First-principles data

formula & space group & method & result \\
\hline
Y5Mn2Te2 & Cmcm & r2SCAN+rVV10 & Mn-site μ_spin magnitude (incl. SOC) 3.51 μ_B \\
NiRuIr3 & P21/m & DFT-r2SCAN & Ni-site μ_spin magnitude (incl. SOC) 0.42 μ_B; Ru-site μ_spin magnitude (incl. SOC) 0.28 μ_B; net μ_spin (SOC) 1.04 μB per formula unit \\
uranium nickel antimonide (U3Ni3Sb4) & I-43d, cubic & DFT-r2SCAN & U-site μ_spin magnitude (incl. SOC) 1.89 μ_B; Ni-site μ_spin magnitude (incl. SOC) 0.18 μ_B; net μ_spin (SOC) 5.68 μB per formula unit \\
potassium lead chromium chloride (KPbCrCl6) & P312, trigonal & r2SCAN+U+rVV10 & Cr-site μ_spin magnitude (incl. SOC) 2.74 μ_B \\
C4H20MnN4Te2 & C2/c, monoclinic & r2SCAN+rVV10 & Mn-site μ_spin magnitude (incl. SOC) 4.23 μ_B \\
strontium manganese iridium silicide (SrMnIrSi2) & I-4m2, tetragonal & DFT-r2SCAN & Mn-site μ_spin magnitude (incl. SOC) 3.05 μ_B; net μ_spin (SOC) 2.77 μB per formula unit \\
Co-Ni-Pt compound Co2NiPt6 & Fmmm, orthorhombic & DFT-r2SCAN & Co-site μ_spin magnitude (incl. SOC) 2.27 μ_B; Ni-site μ_spin magnitude (incl. SOC) 1.04 μ_B; Pt-site μ_spin magnitude (incl. SOC) 0.34 μ_B; net μ_spin (SOC) 7.26 μB per formula unit \\
lithium copper actinium fluoride (Li4Cu3AcF12) & Im-3, cubic & r2SCAN+U & Cu-site μ_spin magnitude (incl. SOC) 0.55 μ_B; net μ_spin (SOC) 1.99 μB per formula unit \\
Cr-Ir-Ga compound CrIrGa2 & Fm-3m, cubic & DFT-r2SCAN & Cr-site μ_spin magnitude (incl. SOC) 3.22 μ_B; net μ_spin (SOC) 3.29 μB per formula unit \\
silver chromium hafnium sulfide (AgCrHfS4) & Imma, orthorhombic & DFT-r2SCAN & Cr-site μ_spin magnitude (incl. SOC) 2.79 μ_B \\
niobium cobalt rhodium antimonide (Nb8Co2RhSb4) & I-42m, tetragonal & DFT-r2SCAN & Co-site μ_spin magnitude (incl. SOC) 1.05 μ_B \\
lithium cerium uranium sulfide (Li2CeUS4) & P2/m, monoclinic & DFT-r2SCAN & Ce-site μ_spin magnitude (incl. SOC) 1.04 μ_B; U-site μ_spin magnitude (incl. SOC) 2.35 μ_B; net μ_spin (SOC) 3.88 μB per formula unit \\
SrLaCuSbO6 & Pc, monoclinic & r2SCAN+U & Cu-site μ_spin magnitude (incl. SOC) 0.72 μ_B \\
cesium iron iodide (CsFeI3) & C2/c, monoclinic & r2SCAN+U+rVV10 & Fe-site μ_spin magnitude (incl. SOC) 3.63 μ_B \\
calcium nickel zinc antimonide (Ca3Ni2Zn2Sb4) & P-3m1, trigonal & DFT-r2SCAN & Ni-site μ_spin magnitude (incl. SOC) 0.37 μ_B; net μ_spin (SOC) 0.97 μB per formula unit \\
MnRhPdPt & Pmmm & DFT-r2SCAN & Mn-site μ_spin magnitude (incl. SOC) 4.02 μ_B \\
CsCo2SbBr8 & R-3, rhombohedral & r2SCAN+U+rVV10 & Co-site μ_spin magnitude (incl. SOC) 2.56 μ_B \\
KLiSbCl6 & P-31c, trigonal & r2SCAN+rVV10 & Sb-site μ_spin magnitude (incl. SOC) 0.19 μ_B; net μ_spin (SOC) 1.00 μB per formula unit \\
BiMnSbO6 & P4_2nm, tetragonal & r2SCAN+U & Mn-site μ_spin magnitude (incl. SOC) 3.85 μ_B \\
Ce2PaO4Se & P4/mmm, tetragonal & r2SCAN+U & Ce-site μ_spin magnitude (incl. SOC) 0.95 μ_B; Pa-site μ_spin magnitude (incl. SOC) 0.56 μ_B; net μ_spin (SOC) 2.85 μB per formula unit \\
rubidium titanium tin chloride (RbTiSnCl6) & C2, monoclinic & r2SCAN+U+rVV10 & Ti-site μ_spin magnitude (incl. SOC) 0.83 μ_B; net μ_spin (SOC) 1.00 μB per formula unit \\
TlCeP2S6 & P2_1/c, monoclinic & DFT-r2SCAN & Ce-site μ_spin magnitude (incl. SOC) 0.99 μ_B; net μ_spin (SOC) 0.99 μB per formula unit \\
barium uranium copper arsenide (BaUCuAs3) & Cmcm, orthorhombic & r2SCAN+rVV10 & U-site μ_spin magnitude (incl. SOC) 0.31 μ_B \\
Ti-Au-Ga compound Ti2AuGa & P4/mmm, tetragonal & DFT-r2SCAN & Ti-site μ_spin magnitude (incl. SOC) 0.72 μ_B \\
europium rhenium sulfide (Eu2Re6S11) & R-3c, rhombohedral & DFT-r2SCAN & Eu-site μ_spin magnitude (incl. SOC) 6.82 μ_B; net μ_spin (SOC) 13.95 μB per formula unit \\
Fe-Pd-Sn compound Fe4Pd15Sn & P4/mmm, tetragonal & DFT-r2SCAN & Fe-site μ_spin magnitude (incl. SOC) 3.58 μ_B \\
Bi-2234 (Sr2Ca3Bi2Cu4O12) & - & DFT-r2SCAN & Cu-site μ_spin magnitude (incl. SOC) 0.39 μ_B \\
BiMnBr5 & C2/c & r2SCAN+U+rVV10 & Mn-site μ_spin magnitude (incl. SOC) 4.42 μ_B \\
Sc-Hf-Ga compound Sc5HfGa3 & P6_3/mcm, hexagonal & DFT-r2SCAN & Hf-site μ_spin magnitude (incl. SOC) 0.50 μ_B; net μ_spin (SOC) 3.14 μB per formula unit \\
Ta-Nb-Mn compound Ta2NbMn9 & P1, triclinic & DFT-r2SCAN & Nb-site μ_spin magnitude (incl. SOC) 0.43 μ_B; net μ_spin (SOC) 4.23 μB per formula unit \\
KUSe2Cl & P2_1/m, monoclinic & r2SCAN+rVV10 & U-site μ_spin magnitude (incl. SOC) 1.78 μ_B; net μ_spin (SOC) 1.89 μB per formula unit \\
Tl2RuBr2Cl4 & C2/m, monoclinic & r2SCAN+rVV10 & Ru-site μ_spin magnitude (incl. SOC) 1.27 μ_B \\